Simulation summary

Crystal, Symmetry, System, Theory, Remark, Result
HfSeTe, -, "sheet, +2% biaxial strain in its plane", PET-OMat-S (machine-learned potential), -, elastic strain energy 7.044 meV/atom; average in-plane stress (tensile positive) 1.278 N/m
orthorhombic ordered Ge0.5Si0.5O2, #65, "uniaxial ε_[100] = +2.4%, ε_⊥ = 0", PBE, -, elastic strain energy 7.233 meV/atom; stress along the uniaxial loading direction (positive for tension) 10.93 GPa
orthorhombic ordered CdSe0.5S0.5, #31, +1.5% (001) biaxial strain, Stillinger-Weber (force field), -, elastic strain energy 3.770 meV/atom; direction-averaged in-plane stress σ_ip (positive for tension) 1.509 GPa
monoclinic ordered Ge0.25Si0.75C, #8, under +3% shear between [001] and [010], GFN1-xTB (tight binding), -, elastic strain energy 4.230 meV/atom; shear component of the stress tensor 3.912 GPa
orthorhombic PbSnF4, #20, +1% (010) biaxial strain, r²SCAN, -, elastic strain energy 0.342 meV/atom; direction-averaged in-plane stress σ_ip (positive for tension) 0.853 GPa
trigonal Te, #152, "uniaxial ε_[1-100] = +2%, ε_⊥ = 0", PBE+D3(BJ), -, elastic strain energy 2.136 meV/atom; stress along the uniaxial loading direction (positive for tension) 1.019 GPa
LiNbO3-type ZnGeO3, R3c, -1% biaxial strain in the (0001) plane, PET-MAD-S 1.6 (machine-learned potential), -, elastic strain energy 3.026 meV/atom; direction-averaged in-plane stress σ_ip (positive for tension) -5.189 GPa
trigonal CdZn2Se3, #156, under uniaxial strain of +1.5% in the [11-20] direction, Stillinger-Weber (force field), -, elastic strain energy 1.544 meV/atom; stress along the uniaxial loading direction (positive for tension) 1.350 GPa
monoclinic Ag2PbO2, #15, "biaxially strained by -4.5% in the (001) plane, cell otherwise fixed", r²SCAN, -, elastic strain energy 28.96 meV/atom; direction-averaged in-plane stress σ_ip (positive for tension) -6.187 GPa
orthorhombic TiBi2S6, #43, -1.5% (001) biaxial strain, LDA, -, elastic strain energy 1.430 meV/atom; direction-averaged in-plane stress σ_ip (positive for tension) -0.549 GPa
4H-Ag, P63/mmc, +4.5% shear strain between [1-100] and [0001], PBE, doubtful, elastic strain energy 2.533 meV/atom
orthorhombic In2NAs, #31, +3.6% (001) biaxial strain, PBE, doubtful, elastic strain energy 20.50 meV/atom
4H-ZnS, -, -2.25% (0001) biaxial strain, rSCAN, -, elastic strain energy 10.84 meV/atom; direction-averaged in-plane stress σ_ip (positive for tension) -4.007 GPa
triclinic Na6AsPS4Se4, #1, -1% (001) biaxial strain, PET-OMAD-S+D3(BJ) (machine-learned potential), -, elastic strain energy 0.678 meV/atom; direction-averaged in-plane stress σ_ip (positive for tension) -0.542 GPa
ordered GeS0.5Se0.5, -, "sheet, biaxial strain ε_∥ = +1%", PBEsol, -, elastic strain energy 1.255 meV/atom; average in-plane stress (tensile positive) 0.658 N/m
Hf3TiW8, R3m, -0.8% uniaxial strain along [0001], PET-OMat-S (machine-learned potential), -, elastic strain energy 0.973 meV/atom; stress along the uniaxial loading direction (positive for tension) -2.135 GPa